Relaxed structures from a DFT study of trisilylamine adsorbed on bare wurtzite ZnO(10-10)

They can include metastable forms and reference structures, such as a clean host or a free molecule. Learned potentials proposed many of the starting structures, and made any amorphous part.

A slab (H9NO64Si3Zn64), relaxed in r2SCAN+rVV10 with the first 64 atoms held:
141
Lattice="12.9027 0 0 0 10.3924 0 0 0 30" pbc="T T F"
O 1.611 1.972 5
O 4.837 1.972 5
O 8.062 1.972 5
O 11.288 1.972 5
O 1.611 7.168 5
O 4.837 7.168 5
O 8.062 7.168 5
O 11.288 7.168 5
Zn 1.607 0.163 5.344
Zn 4.833 0.163 5.344
Zn 8.059 0.163 5.344
Zn 11.284 0.163 5.344
Zn 1.607 5.359 5.344
Zn 4.833 5.359 5.344
Zn 8.059 5.359 5.344
Zn 11.284 5.359 5.344
Zn 3.224 2.578 5.815
Zn 6.45 2.578 5.815
Zn 9.675 2.578 5.815
Zn 12.901 2.578 5.815
Zn 3.224 7.774 5.815
Zn 6.45 7.774 5.815
Zn 9.675 7.774 5.815
Zn 12.901 7.774 5.815
O 3.22 4.541 5.964
O 6.446 4.541 5.964
O 9.671 4.541 5.964
O 12.897 4.541 5.964
O 3.22 9.737 5.964
O 6.446 9.737 5.964
O 9.671 9.737 5.964
O 12.897 9.737 5.964
O 0.003 1.941 7.765
O 3.228 1.941 7.765
O 6.454 1.941 7.765
O 9.68 1.941 7.765
O 0.003 7.137 7.765
O 3.228 7.137 7.765
O 6.454 7.137 7.765
O 9.68 7.137 7.765
Zn -0.001 5.179 7.878
Zn 3.225 5.179 7.878
Zn 6.45 5.179 7.878
Zn 9.676 5.179 7.878
Zn -0.001 10.376 7.878
Zn 3.225 10.376 7.878
Zn 6.45 10.376 7.878
Zn 9.676 10.376 7.878
Zn 1.616 2.556 8.675
Zn 4.841 2.556 8.675
Zn 8.067 2.556 8.675
Zn 11.293 2.556 8.675
Zn 1.616 7.752 8.675
Zn 4.841 7.752 8.675
Zn 8.067 7.752 8.675
Zn 11.293 7.752 8.675
O 1.612 4.53 8.758
O 4.838 4.53 8.758
O 8.064 4.53 8.758
O 11.289 4.53 8.758
O 1.612 9.726 8.758
O 4.838 9.726 8.758
O 8.064 9.726 8.758
O 11.289 9.726 8.758
O 1.614 1.936 10.551
O 4.839 1.94 10.563
O 8.065 1.942 10.574
O 11.291 1.94 10.562
Zn 1.613 5.171 10.611
Zn 4.845 5.163 10.628
Zn 8.065 5.153 10.646
Zn 11.284 5.163 10.628
O 1.614 7.131 10.551
O 4.819 7.135 10.568
O 8.066 7.13 10.565
O 11.312 7.135 10.568
Zn 1.613 10.358 10.632
Zn 4.846 10.357 10.638
Zn 8.065 10.356 10.644
Zn 11.283 10.356 10.638
Zn 6.442 7.773 11.44
Zn 9.689 7.772 11.441
Zn 0.01 2.551 11.464
Zn 3.217 2.55 11.466
Zn 6.442 2.583 11.461
Zn 9.688 2.583 11.46
O 0.014 4.521 11.523
O 3.213 4.521 11.523
Zn 0.033 7.8 11.475
Zn 3.195 7.801 11.474
O 3.228 9.755 11.538
O 12.9 9.754 11.538
O 6.446 4.545 11.558
O 9.684 4.545 11.559
O 6.453 9.734 11.556
O 9.676 9.734 11.556
O 0.019 1.917 13.35
O 3.205 1.918 13.354
O 6.435 1.952 13.379
O 9.693 1.952 13.378
Zn 3.317 5.229 13.35
Zn 12.813 5.228 13.35
O 6.442 7.135 13.36
O 9.689 7.134 13.361
O 0.023 7.157 13.352
O 3.206 7.159 13.351
Zn 6.443 5.166 13.51
Zn 9.688 5.165 13.511
Zn 0.035 10.305 13.489
Zn 3.192 10.305 13.491
Zn 6.447 10.373 13.501
Zn 9.683 10.373 13.502
Zn 8.064 2.756 13.968
Zn 4.821 7.966 13.964
Zn 8.066 7.954 13.954
Zn 11.311 7.966 13.965
Zn 4.81 2.7 14.081
Zn 11.318 2.697 14.082
Zn 1.61 2.509 14.214
O 1.614 4.58 14.298
O 4.807 4.553 14.296
O 8.066 4.568 14.323
O 11.325 4.55 14.299
O 1.613 9.648 14.315
O 4.833 9.777 14.328
O 8.065 9.763 14.311
O 11.297 9.776 14.329
Zn 1.615 7.76 14.453
H 1.619 6.614 15.667
Si 1.613 4.821 15.949
H 11.882 2.434 15.992
H 4.232 2.477 16.005
N 1.605 2.853 16.25
H 0.332 5.044 16.653
H 2.893 5.034 16.656
Si 0.132 2.189 16.93
Si 3.075 2.167 16.916
H 2.954 0.697 17.008
H 0.266 0.727 17.103
H 3.413 2.762 18.23
H 12.674 2.848 18.207

A slab (H9NO64Si3Zn64), relaxed in r2SCAN+rVV10 with the first 64 atoms held:
141
Lattice="12.9027 0 0 0 10.3924 0 0 0 30" pbc="T T F"
O 1.611 1.972 5
O 4.837 1.972 5
O 8.062 1.972 5
O 11.288 1.972 5
O 1.611 7.168 5
O 4.837 7.168 5
O 8.062 7.168 5
O 11.288 7.168 5
Zn 1.607 0.163 5.344
Zn 4.833 0.163 5.344
Zn 8.059 0.163 5.344
Zn 11.284 0.163 5.344
Zn 1.607 5.359 5.344
Zn 4.833 5.359 5.344
Zn 8.059 5.359 5.344
Zn 11.284 5.359 5.344
Zn 3.224 2.578 5.815
Zn 6.45 2.578 5.815
Zn 9.675 2.578 5.815
Zn 12.901 2.578 5.815
Zn 3.224 7.774 5.815
Zn 6.45 7.774 5.815
Zn 9.675 7.774 5.815
Zn 12.901 7.774 5.815
O 3.22 4.541 5.964
O 6.446 4.541 5.964
O 9.671 4.541 5.964
O 12.897 4.541 5.964
O 3.22 9.737 5.964
O 6.446 9.737 5.964
O 9.671 9.737 5.964
O 12.897 9.737 5.964
O 0.003 1.941 7.765
O 3.228 1.941 7.765
O 6.454 1.941 7.765
O 9.68 1.941 7.765
O 0.003 7.137 7.765
O 3.228 7.137 7.765
O 6.454 7.137 7.765
O 9.68 7.137 7.765
Zn -0.001 5.179 7.878
Zn 3.225 5.179 7.878
Zn 6.45 5.179 7.878
Zn 9.676 5.179 7.878
Zn -0.001 10.376 7.878
Zn 3.225 10.376 7.878
Zn 6.45 10.376 7.878
Zn 9.676 10.376 7.878
Zn 1.616 2.556 8.675
Zn 4.841 2.556 8.675
Zn 8.067 2.556 8.675
Zn 11.293 2.556 8.675
Zn 1.616 7.752 8.675
Zn 4.841 7.752 8.675
Zn 8.067 7.752 8.675
Zn 11.293 7.752 8.675
O 1.612 4.53 8.758
O 4.838 4.53 8.758
O 8.064 4.53 8.758
O 11.289 4.53 8.758
O 1.612 9.726 8.758
O 4.838 9.726 8.758
O 8.064 9.726 8.758
O 11.289 9.726 8.758
O 1.608 1.925 10.544
O 8.055 7.118 10.541
O 11.294 7.122 10.542
O 4.84 1.945 10.566
O 8.091 1.962 10.587
O 11.309 1.953 10.562
Zn 4.853 5.145 10.643
Zn 1.609 5.175 10.611
Zn 11.284 5.162 10.625
O 1.572 7.136 10.574
O 4.821 7.117 10.567
Zn 1.615 10.342 10.636
Zn 4.843 10.358 10.636
Zn 8.05 10.374 10.633
Zn 11.295 10.373 10.625
Zn 8.088 5.148 10.654
Zn 3.199 7.759 11.448
Zn 6.449 7.758 11.442
Zn 9.684 7.831 11.39
Zn 0.023 2.535 11.498
Zn 3.197 2.565 11.455
Zn 6.455 2.584 11.452
Zn 9.722 2.554 11.507
O 3.205 4.539 11.546
Zn 12.854 7.787 11.506
O 3.234 9.712 11.523
O 6.451 9.723 11.541
O 12.898 9.742 11.528
O 9.673 9.788 11.527
O 0.004 4.519 11.556
O 6.464 4.544 11.574
O 9.713 4.521 11.593
O 9.617 7.145 13.206
O 3.212 1.933 13.317
O 6.461 1.937 13.368
O 0.011 1.986 13.375
Zn 0.078 5.149 13.366
Zn 3.279 5.132 13.43
O 3.161 7.091 13.372
O 6.432 7.117 13.364
O 12.839 7.086 13.382
O 9.78 1.99 13.451
Zn 6.479 5.152 13.54
Zn 9.637 5.233 13.46
Zn 3.245 10.346 13.451
Zn 6.445 10.354 13.489
Zn 9.712 10.363 13.485
Zn 12.852 10.355 13.462
Zn 8.065 7.976 13.927
Zn 4.815 2.711 13.981
Zn 8.088 2.709 13.991
Zn 1.534 7.936 14.007
Zn 4.796 7.91 13.962
O 1.603 9.762 14.231
Zn 11.375 2.633 14.319
O 4.839 4.533 14.329
O 8.109 4.529 14.34
Zn 11.163 7.806 14.346
O 4.836 9.724 14.29
O 11.29 9.669 14.263
O 8.077 9.787 14.288
O 1.641 4.472 14.42
Zn 1.645 2.178 14.466
O 11.345 4.663 14.522
H 10.566 6.773 15.48
H 1.651 1.934 15.978
H 11.686 2.013 15.992
Si 11.655 5.477 16.019
Si 1.594 4.696 16.082
H 12.636 6.596 16.058
H 1.853 6.157 16.269
N 0.01 4.301 16.628
H 2.664 3.964 16.781
H 10.61 5.3 17.049
Si 12.297 2.814 17.188
H 0.309 1.883 17.867
H 11.084 3.055 18.004

A slab (H9NO64Si3Zn64), relaxed in r2SCAN+rVV10 with the first 64 atoms held:
141
Lattice="12.9027 0 0 0 10.3924 0 0 0 30" pbc="T T F"
O 1.611 1.972 5
O 4.837 1.972 5
O 8.062 1.972 5
O 11.288 1.972 5
O 1.611 7.168 5
O 4.837 7.168 5
O 8.062 7.168 5
O 11.288 7.168 5
Zn 1.607 0.163 5.344
Zn 4.833 0.163 5.344
Zn 8.059 0.163 5.344
Zn 11.284 0.163 5.344
Zn 1.607 5.359 5.344
Zn 4.833 5.359 5.344
Zn 8.059 5.359 5.344
Zn 11.284 5.359 5.344
Zn 3.224 2.578 5.815
Zn 6.45 2.578 5.815
Zn 9.675 2.578 5.815
Zn 12.901 2.578 5.815
Zn 3.224 7.774 5.815
Zn 6.45 7.774 5.815
Zn 9.675 7.774 5.815
Zn 12.901 7.774 5.815
O 3.22 4.541 5.964
O 6.446 4.541 5.964
O 9.671 4.541 5.964
O 12.897 4.541 5.964
O 3.22 9.737 5.964
O 6.446 9.737 5.964
O 9.671 9.737 5.964
O 12.897 9.737 5.964
O 0.003 1.941 7.765
O 3.228 1.941 7.765
O 6.454 1.941 7.765
O 9.68 1.941 7.765
O 0.003 7.137 7.765
O 3.228 7.137 7.765
O 6.454 7.137 7.765
O 9.68 7.137 7.765
Zn -0.001 5.179 7.878
Zn 3.225 5.179 7.878
Zn 6.45 5.179 7.878
Zn 9.676 5.179 7.878
Zn -0.001 10.376 7.878
Zn 3.225 10.376 7.878
Zn 6.45 10.376 7.878
Zn 9.676 10.376 7.878
Zn 1.616 2.556 8.675
Zn 4.841 2.556 8.675
Zn 8.067 2.556 8.675
Zn 11.293 2.556 8.675
Zn 1.616 7.752 8.675
Zn 4.841 7.752 8.675
Zn 8.067 7.752 8.675
Zn 11.293 7.752 8.675
O 1.612 4.53 8.758
O 4.838 4.53 8.758
O 8.064 4.53 8.758
O 11.289 4.53 8.758
O 1.612 9.726 8.758
O 4.838 9.726 8.758
O 8.064 9.726 8.758
O 11.289 9.726 8.758
O 1.617 1.932 10.556
O 4.837 1.935 10.564
O 8.069 1.935 10.564
O 11.289 1.932 10.556
Zn 1.617 5.162 10.631
Zn 4.841 5.159 10.639
Zn 8.063 5.159 10.639
Zn 11.286 5.162 10.631
O 1.61 7.132 10.558
O 4.831 7.133 10.564
O 8.074 7.133 10.564
O 11.296 7.132 10.558
Zn 1.615 10.351 10.639
Zn 4.839 10.351 10.642
Zn 8.065 10.351 10.642
Zn 11.289 10.351 10.639
Zn 0.002 2.562 11.447
Zn 6.453 2.586 11.435
Zn 6.453 7.774 11.435
Zn 3.219 2.572 11.452
Zn 9.687 2.572 11.452
O 0.001 4.526 11.523
O 3.227 4.533 11.545
O 9.677 4.533 11.545
Zn 0.001 7.793 11.457
Zn 3.211 7.784 11.454
Zn 9.694 7.784 11.454
O 0.001 9.749 11.547
O 6.452 4.544 11.56
O 3.227 9.743 11.555
O 6.452 9.733 11.553
O 9.677 9.743 11.555
O 0.001 1.936 13.347
O 0.001 7.145 13.333
O 3.211 1.94 13.371
O 6.453 1.949 13.352
O 9.694 1.94 13.371
Zn 0.001 5.186 13.413
O 3.222 7.144 13.356
O 6.452 7.138 13.354
O 9.683 7.144 13.356
Zn 3.239 5.181 13.463
Zn 6.452 5.174 13.512
Zn 9.665 5.181 13.463
Zn 0.001 10.344 13.496
Zn 3.205 10.355 13.505
Zn 6.452 10.375 13.497
Zn 9.7 10.355 13.505
Zn 1.605 2.729 14.046
Zn 11.3 2.729 14.046
Zn 4.833 2.756 13.965
Zn 8.072 2.756 13.965
Zn 4.837 7.968 13.953
Zn 8.069 7.968 13.953
Zn 1.603 7.889 14.123
Zn 11.302 7.889 14.123
O 1.608 4.585 14.287
O 4.831 4.566 14.326
O 8.074 4.566 14.326
O 11.297 4.585 14.288
O 1.606 9.736 14.332
O 11.299 9.736 14.332
O 4.837 9.775 14.316
O 8.068 9.775 14.316
H 1.502 6.746 15.698
H 11.403 6.746 15.698
H 1.206 2.453 16.062
H 11.699 2.453 16.062
N 0.001 4.731 16.735
H 2.694 4.774 16.686
H 10.21 4.772 16.685
Si 1.494 5.629 16.724
Si 11.41 5.628 16.724
Si 0.001 3.018 16.766
H 1.526 6.419 17.986
H 11.378 6.418 17.986
H 0.001 2.446 18.131

A slab (H9NO64Si3Zn64), relaxed in r2SCAN+rVV10 with the first 64 atoms held:
141
Lattice="12.9027 0 0 0 10.3924 0 0 0 30" pbc="T T F"
O 1.611 1.972 5
O 4.837 1.972 5
O 8.062 1.972 5
O 11.288 1.972 5
O 1.611 7.168 5
O 4.837 7.168 5
O 8.062 7.168 5
O 11.288 7.168 5
Zn 1.607 0.163 5.344
Zn 4.833 0.163 5.344
Zn 8.059 0.163 5.344
Zn 11.284 0.163 5.344
Zn 1.607 5.359 5.344
Zn 4.833 5.359 5.344
Zn 8.059 5.359 5.344
Zn 11.284 5.359 5.344
Zn 3.224 2.578 5.815
Zn 6.45 2.578 5.815
Zn 9.675 2.578 5.815
Zn 12.901 2.578 5.815
Zn 3.224 7.774 5.815
Zn 6.45 7.774 5.815
Zn 9.675 7.774 5.815
Zn 12.901 7.774 5.815
O 3.22 4.541 5.964
O 6.446 4.541 5.964
O 9.671 4.541 5.964
O 12.897 4.541 5.964
O 3.22 9.737 5.964
O 6.446 9.737 5.964
O 9.671 9.737 5.964
O 12.897 9.737 5.964
O 0.003 1.941 7.765
O 3.228 1.941 7.765
O 6.454 1.941 7.765
O 9.68 1.941 7.765
O 0.003 7.137 7.765
O 3.228 7.137 7.765
O 6.454 7.137 7.765
O 9.68 7.137 7.765
Zn -0.001 5.179 7.878
Zn 3.225 5.179 7.878
Zn 6.45 5.179 7.878
Zn 9.676 5.179 7.878
Zn -0.001 10.376 7.878
Zn 3.225 10.376 7.878
Zn 6.45 10.376 7.878
Zn 9.676 10.376 7.878
Zn 1.616 2.556 8.675
Zn 4.841 2.556 8.675
Zn 8.067 2.556 8.675
Zn 11.293 2.556 8.675
Zn 1.616 7.752 8.675
Zn 4.841 7.752 8.675
Zn 8.067 7.752 8.675
Zn 11.293 7.752 8.675
O 1.612 4.53 8.758
O 4.838 4.53 8.758
O 8.064 4.53 8.758
O 11.289 4.53 8.758
O 1.612 9.726 8.758
O 4.838 9.726 8.758
O 8.064 9.726 8.758
O 11.289 9.726 8.758
Zn 11.275 0.001 10.611
O 1.576 1.962 10.568
O 4.837 1.956 10.564
O 8.085 1.956 10.578
O 11.344 1.968 10.573
Zn 8.057 5.146 10.641
Zn 1.606 5.153 10.618
Zn 11.298 5.161 10.615
O 1.585 7.119 10.557
O 4.834 7.11 10.561
O 8.066 7.121 10.555
O 11.306 7.128 10.559
Zn 1.621 10.385 10.621
Zn 4.855 10.374 10.623
Zn 8.056 10.373 10.635
Zn 4.84 5.135 10.653
Zn 3.205 7.738 11.438
Zn 6.448 7.774 11.431
Zn 9.688 7.8 11.415
Zn 3.19 2.592 11.457
Zn 6.456 2.564 11.479
Zn 9.731 2.562 11.485
O 9.701 4.538 11.544
Zn 12.899 7.798 11.471
O 3.236 9.694 11.469
O 9.676 9.754 11.528
O 12.894 9.751 11.487
Zn 0.014 2.551 11.623
O 6.454 4.528 11.57
O 12.899 4.541 11.577
O 3.197 4.567 11.585
O 6.452 9.736 11.552
O 3.238 1.917 13.276
O 6.458 7.092 13.34
O 9.674 7.123 13.294
Zn 12.814 0.001 13.364
O 6.458 1.958 13.408
O 9.771 1.99 13.368
Zn 0.047 5.218 13.367
Zn 9.621 5.16 13.401
O 3.157 7.132 13.367
O 0.022 7.197 13.393
Zn 3.339 10.351 13.351
Zn 9.663 0.017 13.464
O 0.006 2.009 13.515
Zn 3.219 5.149 13.495
Zn 6.456 5.122 13.53
Zn 6.449 10.378 13.511
Zn 4.829 7.878 13.942
Zn 8.064 7.953 13.92
Zn 4.78 2.729 14.014
Zn 8.126 2.707 14.013
Zn 11.247 7.927 14.106
Zn 1.62 8.081 14.091
O 1.617 9.962 14.158
O 8.096 4.54 14.337
O 4.813 4.559 14.337
O 4.848 9.69 14.29
O 8.074 9.756 14.29
O 11.274 9.77 14.271
O 1.562 4.635 14.476
O 11.323 4.827 14.483
Zn 1.678 1.835 14.576
Zn 11.321 2.287 14.633
H 10.793 7.01 15.74
Si 11.365 5.602 15.928
H 1.915 7.697 15.921
H 2.295 2.044 15.975
H 10.975 2.293 16.123
Si 1.2 4.569 16.078
H 0.38 3.402 16.44
N 0.088 5.899 16.413
H 12.661 8.514 16.656
H 2.408 4.762 16.907
H 10.524 4.935 16.936
Si 0.739 7.423 16.854
H 1.344 7.455 18.203

A slab (H9NO64Si3Zn64), relaxed in r2SCAN+rVV10 with the first 64 atoms held:
141
Lattice="12.9027 0 0 0 10.3924 0 0 0 30" pbc="T T F"
O 1.611 1.972 5
O 4.837 1.972 5
O 8.062 1.972 5
O 11.288 1.972 5
O 1.611 7.168 5
O 4.837 7.168 5
O 8.062 7.168 5
O 11.288 7.168 5
Zn 1.607 0.163 5.344
Zn 4.833 0.163 5.344
Zn 8.059 0.163 5.344
Zn 11.284 0.163 5.344
Zn 1.607 5.359 5.344
Zn 4.833 5.359 5.344
Zn 8.059 5.359 5.344
Zn 11.284 5.359 5.344
Zn 3.224 2.578 5.815
Zn 6.45 2.578 5.815
Zn 9.675 2.578 5.815
Zn 12.901 2.578 5.815
Zn 3.224 7.774 5.815
Zn 6.45 7.774 5.815
Zn 9.675 7.774 5.815
Zn 12.901 7.774 5.815
O 3.22 4.541 5.964
O 6.446 4.541 5.964
O 9.671 4.541 5.964
O 12.897 4.541 5.964
O 3.22 9.737 5.964
O 6.446 9.737 5.964
O 9.671 9.737 5.964
O 12.897 9.737 5.964
O 0.003 1.941 7.765
O 3.228 1.941 7.765
O 6.454 1.941 7.765
O 9.68 1.941 7.765
O 0.003 7.137 7.765
O 3.228 7.137 7.765
O 6.454 7.137 7.765
O 9.68 7.137 7.765
Zn -0.001 5.179 7.878
Zn 3.225 5.179 7.878
Zn 6.45 5.179 7.878
Zn 9.676 5.179 7.878
Zn -0.001 10.376 7.878
Zn 3.225 10.376 7.878
Zn 6.45 10.376 7.878
Zn 9.676 10.376 7.878
Zn 1.616 2.556 8.675
Zn 4.841 2.556 8.675
Zn 8.067 2.556 8.675
Zn 11.293 2.556 8.675
Zn 1.616 7.752 8.675
Zn 4.841 7.752 8.675
Zn 8.067 7.752 8.675
Zn 11.293 7.752 8.675
O 1.612 4.53 8.758
O 4.838 4.53 8.758
O 8.064 4.53 8.758
O 11.289 4.53 8.758
O 1.612 9.726 8.758
O 4.838 9.726 8.758
O 8.064 9.726 8.758
O 11.289 9.726 8.758
O 11.288 1.927 10.543
O 4.846 1.943 10.572
O 8.09 1.949 10.573
O 1.599 1.95 10.573
Zn 1.619 5.156 10.628
Zn 4.83 5.156 10.642
Zn 8.054 5.154 10.627
Zn 11.286 5.181 10.606
O 1.604 7.129 10.562
O 4.846 7.132 10.562
O 8.083 7.127 10.564
O 11.279 7.145 10.564
Zn 1.618 10.367 10.637
Zn 4.84 10.358 10.64
Zn 8.068 10.366 10.637
Zn 11.287 10.352 10.636
Zn 3.222 2.584 11.447
Zn 3.226 7.776 11.433
Zn 6.471 7.785 11.444
Zn 12.889 7.802 11.44
Zn 9.716 2.547 11.509
Zn 6.475 2.572 11.464
Zn 12.863 2.552 11.485
O 6.446 4.534 11.539
O 9.692 4.524 11.514
O 12.885 4.527 11.517
Zn 9.676 7.8 11.485
O 3.226 9.736 11.547
O 6.455 9.744 11.543
O 0.004 9.753 11.546
O 3.216 4.545 11.565
O 9.677 9.752 11.553
Zn 9.588 5.176 13.347
O -0.001 7.124 13.33
O 6.456 7.142 13.34
O 6.487 1.942 13.384
O 3.221 1.955 13.367
O 9.764 1.971 13.399
O 12.838 1.979 13.381
Zn 0.074 5.168 13.356
O 3.217 7.13 13.352
O 9.694 7.13 13.377
Zn 3.21 5.163 13.523
Zn 6.422 5.175 13.47
Zn 3.231 10.378 13.493
Zn 6.473 10.357 13.494
Zn 9.684 10.371 13.498
Zn 12.889 10.389 13.485
Zn 1.603 7.974 13.94
Zn 4.839 7.957 13.942
Zn 1.581 2.722 13.99
Zn 4.858 2.747 13.97
Zn 8.121 2.694 14.078
Zn 8.065 7.896 14.124
Zn 11.308 7.899 14.138
O 1.578 4.549 14.329
O 4.83 4.559 14.327
O 8.048 4.559 14.254
O 8.078 9.745 14.311
O 11.296 9.741 14.31
O 1.607 9.779 14.297
O 4.844 9.765 14.304
O 11.281 4.66 14.361
Zn 11.309 2.382 14.558
H 11.512 6.752 15.746
H 7.882 6.902 15.739
Si 11.283 5.246 15.892
H 8.743 2.654 16.003
H 11.33 2.446 16.105
H 12.39 4.739 16.716
N 9.735 5.162 16.661
Si 8.833 6.623 16.89
H 9.739 7.788 16.968
Si 8.895 3.686 17.084
H 7.522 4.082 17.478
H 7.965 6.54 18.083
H 9.581 2.998 18.199

A slab (H9NO64Si3Zn64), relaxed in r2SCAN+rVV10 with the first 64 atoms held:
141
Lattice="12.9027 0 0 0 10.3924 0 0 0 30" pbc="T T F"
O 1.611 1.972 5
O 4.837 1.972 5
O 8.062 1.972 5
O 11.288 1.972 5
O 1.611 7.168 5
O 4.837 7.168 5
O 8.062 7.168 5
O 11.288 7.168 5
Zn 1.607 0.163 5.344
Zn 4.833 0.163 5.344
Zn 8.059 0.163 5.344
Zn 11.284 0.163 5.344
Zn 1.607 5.359 5.344
Zn 4.833 5.359 5.344
Zn 8.059 5.359 5.344
Zn 11.284 5.359 5.344
Zn 3.224 2.578 5.815
Zn 6.45 2.578 5.815
Zn 9.675 2.578 5.815
Zn 12.901 2.578 5.815
Zn 3.224 7.774 5.815
Zn 6.45 7.774 5.815
Zn 9.675 7.774 5.815
Zn 12.901 7.774 5.815
O 3.22 4.541 5.964
O 6.446 4.541 5.964
O 9.671 4.541 5.964
O 12.897 4.541 5.964
O 3.22 9.737 5.964
O 6.446 9.737 5.964
O 9.671 9.737 5.964
O 12.897 9.737 5.964
O 0.003 1.941 7.765
O 3.228 1.941 7.765
O 6.454 1.941 7.765
O 9.68 1.941 7.765
O 0.003 7.137 7.765
O 3.228 7.137 7.765
O 6.454 7.137 7.765
O 9.68 7.137 7.765
Zn -0.001 5.179 7.878
Zn 3.225 5.179 7.878
Zn 6.45 5.179 7.878
Zn 9.676 5.179 7.878
Zn -0.001 10.376 7.878
Zn 3.225 10.376 7.878
Zn 6.45 10.376 7.878
Zn 9.676 10.376 7.878
Zn 1.616 2.556 8.675
Zn 4.841 2.556 8.675
Zn 8.067 2.556 8.675
Zn 11.293 2.556 8.675
Zn 1.616 7.752 8.675
Zn 4.841 7.752 8.675
Zn 8.067 7.752 8.675
Zn 11.293 7.752 8.675
O 1.612 4.53 8.758
O 4.838 4.53 8.758
O 8.064 4.53 8.758
O 11.289 4.53 8.758
O 1.612 9.726 8.758
O 4.838 9.726 8.758
O 8.064 9.726 8.758
O 11.289 9.726 8.758
O 1.614 1.936 10.551
O 4.84 1.94 10.563
O 8.066 1.942 10.574
O 11.291 1.94 10.563
Zn 1.614 5.171 10.611
Zn 4.845 5.164 10.628
Zn 8.065 5.153 10.646
Zn 11.285 5.164 10.628
O 1.615 7.132 10.551
O 4.819 7.135 10.568
O 8.066 7.13 10.565
O 11.312 7.135 10.568
Zn 1.613 10.358 10.632
Zn 4.847 10.357 10.638
Zn 8.065 10.356 10.643
Zn 11.283 10.357 10.638
Zn 6.442 7.773 11.441
Zn 9.689 7.773 11.441
Zn 0.011 2.551 11.465
Zn 3.218 2.55 11.465
Zn 6.443 2.584 11.461
Zn 9.688 2.584 11.461
O 0.014 4.521 11.523
O 3.213 4.521 11.523
Zn 0.034 7.801 11.474
Zn 3.196 7.801 11.474
O 3.229 9.755 11.538
O 12.901 9.755 11.538
O 6.447 4.545 11.558
O 9.684 4.545 11.558
O 6.454 9.734 11.556
O 9.677 9.734 11.556
Zn 3.317 5.229 13.35
O 0.021 1.918 13.352
O 3.208 1.918 13.352
O 6.437 1.952 13.379
O 9.695 1.952 13.379
Zn 12.814 5.229 13.35
O 6.442 7.135 13.36
O 9.69 7.135 13.36
O 0.023 7.158 13.351
O 3.206 7.159 13.351
Zn 6.443 5.166 13.51
Zn 9.688 5.165 13.51
Zn 0.036 10.306 13.49
Zn 3.192 10.306 13.49
Zn 6.447 10.373 13.501
Zn 9.684 10.373 13.501
Zn 8.066 2.756 13.969
Zn 4.821 7.966 13.964
Zn 8.066 7.954 13.954
Zn 11.311 7.966 13.964
Zn 4.812 2.7 14.081
Zn 11.32 2.7 14.081
Zn 1.614 2.51 14.213
O 1.614 4.582 14.298
O 4.807 4.553 14.297
O 8.066 4.569 14.323
O 11.325 4.552 14.297
O 1.614 9.649 14.315
O 4.833 9.777 14.328
O 8.066 9.764 14.311
O 11.298 9.777 14.328
Zn 1.615 7.76 14.453
H 1.616 6.615 15.667
Si 1.615 4.823 15.949
H 4.24 2.466 16
H 11.89 2.458 15.998
N 1.613 2.854 16.249
H 0.334 5.041 16.654
H 2.895 5.039 16.655
Si 0.142 2.182 16.924
Si 3.085 2.179 16.921
H 2.96 0.711 17.044
H 0.269 0.715 17.06
H 3.429 2.798 18.222
H 12.696 2.812 18.218
